With PET-OMat-S (machine-learned potential), we obtain for the (001) surface of Ti2Ga (Cmcm) (6.8 Å film) an E$_{surf}$ of 1.67 J m⁻².
With PET-OMat-S (machine-learned potential), we obtain for Au$_2$InSb (Pm) (remark: doubtful: it relaxed to a cell whose proportions differ from the given one's by over 8%) an alloy formation enthalpy from the P21/m parent compounds AuSb and AuIn of 9.456 meV atom⁻¹.
Calculations on In$_3$Ga$_2$As$_3$Sb$_2$ (100) (Imm2) (8.6 Å thick layer) with SOGGA yield an electron affinity of 3.95 eV.
With AM05, we obtain for TaTi$_2$SiC$_4$ (11$\bar{2}$0) (P3m1) (4.9 Å thick layer) (remark: doubtful: it includes the strain energy of another functional's geometry) an E$_{surf}$ of 2.08 J m⁻².
With HSE06+D3, we obtain for InRhF6 (C2/m) (remark: doubtful) an electron effective mass m* of 1.57 m₀.
With GW (G₀W₀@r²SCAN), we obtain for a neutral Se vacancy (next to 1 Cd and 3 Hg) in Cd3Hg2Se2Te3 (Cm) (30-atom cell) a calculated widest band gap in the vicinity of the Fermi level of 1.271 eV and a calculated energy separation between the highest filled and lowest empty states of 1.271 eV.
Calculations on neutral V$_{\mathrm{Sn}}$ in ScNiSn (P$\bar{6}$2m) (calculated in a cell of 27 atoms) with DFT (PBEsol) yield a near-Fermi-level density of states (DOS, window half-width ≈ 0.4 eV) of 0.500 states/eV per atom.
With vdW-DF-cx, we obtain for Au$_{\mathrm{V}}$ in NbVO$_5$ (Pnma) (1 out of 4) a maximum atom-resolved spin moment of 0.002 μ_B.
Calculations on α-CsPbBr$_3$ with hybrid DFT (HSE06) yield a calculated bandgap energy of 2.34 eV.
With DFT (PBEsol), we obtain for NiCo2Ge2 (P-6m2) (remark: not the ground state) a speed of sound (shear waves, polycrystal) of 2.849 km/s and a Θ$_D$ (elastic) of 409.5 K.
With AM05, we obtain for a neutral Zn-on-Pt antisite (site 1 of 3) in Sr2Pt4Zn3Al (P-4m2) (40-atom cell) a near-Fermi-level density of states (DOS, window half-width ≈ 0.4 eV) of 0.389 states/eV per atom.
Calculations on LaRhNiP$_2$ (P4/nmm) with r²SCAN+rVV10 yield a formation energy per atom of -1.17 eV per atom.
Calculations on Cd$_5$SSe$_2$Te$_2$ (010) (Cm) (4.4 Å thick layer) with HISS (remark: doubtful: it includes the strain energy of another functional's geometry) yield an E$_{surf}$ of 0.26 J m⁻².
Calculations on neutral V$_{\mathrm{Hf}}$ in Hf$_2$InC MAX phase (calculated in a cell of 32 atoms) with DFT (r2SCAN) yield a mean outward relaxation of the nearest neighbours around the defect of 0.115 angstrom and a greatest distance moved by any host atom of 0.116 angstrom.
With DFT (r2SCAN), we obtain for a neutral Cu-on-Mo antisite in MoCu2Al6 (P-3m1) (36-atom cell, from the pure elements) a defect formation enthalpy ΔH$_f$ of -0.64 eV.
With hybrid DFT (HSE06), we obtain for SnSi$_4$CGe$_4$ (I$\bar{4}$m2) a near-Fermi-level density of states (DOS, window half-width ≈ 0.4 eV) of 0.085 states/eV per atom.
Calculations on La$_{\mathrm{Ba}}$ (14-fold site) in Ba$_5$Bi$_3$ (P6$_3$/mcm) (1 out of 20) with AM05 yield a near-Fermi-level density of states (DOS, window half-width ≈ 0.4 eV) of 0.592 states/eV per atom.
With evGW@r²SCAN, we obtain for Pb$_{\mathrm{Fe}}$ in KFeO$_2$ (I$\bar{4}$2d) (1 out of 8) a calculated widest band gap in the vicinity of the Fermi level of 2.256 eV and a calculated energy separation between the highest filled and lowest empty states of 2.256 eV.
With rMS-RPBEl, we obtain for CaAu$_2$In$_2$ (100) (I4/mmm) (6.5 Å thick layer) (remark: doubtful) a near-Fermi-level density of states (DOS, window half-width ≈ 0.2 eV) of 0.673 states/eV per atom.
With DFT (PBEsol), we obtain for U$_2$Co$_2$Sn (P4/mbm) a volume of 17.4 Å³/atom.
With DFT (r2SCAN), we obtain for Mg$_5$Rh$_6$Cu (001) (Immm) (6.5 Å thick layer) a mean nearest-neighbour distance of 2.584 angstrom, a vertical distance between the film's topmost and bottommost nuclei of 4.537 angstrom and a minimum interatomic distance of 2.512 angstrom.
Calculations on ScCo$_2$BSi (I4mm) with hybrid DFT (HSE06) yield a calculated bandgap energy of 0.00 eV.
With hybrid DFT (HSE06), we obtain for HfCoSi$_2$ (001) (Cmcm) (13.6 Å thick layer) a near-Fermi-level density of states (DOS, window half-width ≈ 0.2 eV) of 0.325 states/eV per atom.
With SCAN0, we obtain for laitakarite (Bi$_4$Se$_3$) (remark: doubtful) a calculated widest band gap in the vicinity of the Fermi level of 0.673 eV and a calculated energy separation between the highest filled and lowest empty states of 0.673 eV.
With hybrid DFT (HSE06), we obtain for Bi substituting for Zr (site 1 of 2) in Zr3TiO8 (Cmmm) (1 in 6) (remark: doubtful) a total spin moment per cell of 0.000 μ_B and a maximum atom-resolved spin moment of 0.000 μ_B.
Calculations on Sn2S2TeSe (Pmc21) with HSE06+D3(BJ) (remark: doubtful: it includes the strain energy of another functional's geometry) yield a formation energy per atom of -0.40 eV per atom.
Calculations on TlLaInCuCl$_6$ (R3) with WC yield a hole effective mass m$_h$* harmonically averaged over directions of 1.771 m₀.
Calculations on B2 UAs (110) (12.2 Å thick layer) with DFT (PBEsol) yield a vacuum work function of 3.55 eV.
With PET-OMAD-S (machine-learned potential), we obtain for Sn$_2$PbP$_2$Se$_6$ (P$\bar{3}$) an elastic stiffness c44 of 18.00 GPa, a frequency of the highest optical mode at Γ in the computed cell of 350.9 cm⁻¹, an alloy formation enthalpy from the P$\bar{3}$ parent compounds Sn$_3$P$_2$Se$_6$ and Pb$_3$P$_2$Se$_6$ of 3.776 meV atom⁻¹, a ν (Hill average) of 0.362, a longitudinal wave speed c$_L$ in a polycrystal of 3.078 km/s and a speed of sound (shear waves, polycrystal) of 1.431 km/s.
Calculations on BaSr$_3$Ca$_2$Tc$_2$O$_{12}$ (P$\bar{4}$) with DFT (r2SCAN) yield a formation energy per atom of -2.67 eV per atom.
Calculations on Ca$_2$Rh$_4$InSb$_3$ (P$\bar{4}$m2) with DFT (PBEsol) yield a near-Fermi-level density of states (DOS, window half-width ≈ 0.4 eV) of 0.574 states/eV per atom.
Calculations on neutral V$_{\mathrm{Mg}}$ (10-fold site) in Mg$_4$Au$_2$In (R$\bar{3}$m) (relative to the pure elements, supercell of 28 atoms) with DFT (PBEsol) yield a defect formation enthalpy ΔH$_f$ of 0.63 eV.